Simulation summary

We ran WC on W₂AgPt [Pmm2] and found that its DOS within ~0.2 eV of EF is 0.528 states/eV per atom and its average band velocity magnitude at EF is 4.185 10⁵ m/s.

We ran PW91 on ordered In₀.₅Ga₀.₅P₀.₅Sb₀.₅ [R3m] and found that its DOS within ~0.2 eV of EF is 0.149 states/eV per atom.

We ran PBE on Ta₂PdS₆ [C2/m] (+3% [010] uniaxial strain) and found that its DOS within ~0.2 eV of EF is 0.085 states/eV per atom.

When RhAl₄ [I4/m] (in the unit cell of CoAl₄) is calculated with PBE, the DOS within ~0.2 eV of EF is 0.313 states/eV per atom.

When LuMg₂ [Fd3̄m] is calculated with PBE, the DOS within ~0.2 eV of EF is 0.916 states/eV per atom.

When Ga₂NAs [P3m1] (+2% [112̄0] uniaxial strain) is calculated with RPBE, the DOS within ~0.2 eV of EF is 0.131 states/eV per atom.

When Zr6Al2CO [C2/m] (+2.4% biaxial strain in the (001) plane, other dimensions held) is calculated with PBEsol, the DOS within ~0.2 eV of EF is 0.632 states/eV per atom, the strain energy is 18.70 meV per atom and the average in-plane normal stress (+ tensile, − compressive) is 6.944 GPa.

We ran PBEsol on TaZrN₂ [P6̄m2] and found that its DOS within ~0.2 eV of EF is 0.472 states/eV per atom and its average band velocity magnitude at EF is 3.464 10⁵ m/s.

When InB₃N₃Sb [Pmm2] (at p = 8 GPa) is calculated with revPBE+D3(BJ) (remark: doubtful), the DOS within ~0.2 eV of EF is 0.238 states/eV per atom.

When PtNi₃Ga₄ [R3] (+1.5% equibiaxial strain in (0001)) is calculated with MS2, the DOS within ~0.2 eV of EF is 0.324 states/eV per atom.

We ran PBE on YTe [P63/mmc] and found that its DOS within ~0.2 eV of EF is 0.723 states/eV per atom, its average band velocity magnitude at EF is 3.985 10⁵ m/s and its energy per atom referenced to the P6̄m2 structure is -32.76 meV per atom.

When WMoN2 [P-3m1] is calculated with AM05, the DOS within ~0.2 eV of EF is 0.433 states/eV per atom and the average band velocity magnitude at EF is 7.425 10⁵ m/s.

When Si2GeSn [R3m] (-3.6% biaxial strain in the (0001) plane) is calculated with r2SCAN, the DOS within ~0.2 eV of EF is 0.128 states/eV per atom.

When CsCl-type LiPd [Pm-3m] is calculated with WC, the DOS within ~0.2 eV of EF is 0.339 states/eV per atom.

We ran PBEsol on CaRuO₃ [I4/mcm] and found that its DOS within ~0.2 eV of EF is 0.731 states/eV per atom, its spin polarisation of the electronic states near the Fermi level is -27.31 % and its maximum spin magnetic moment on a single atom is 0.241 μB.

We ran PBEsol on LaPtIn [P6̄2m] and found that its DOS within ~0.2 eV of EF is 0.698 states/eV per atom.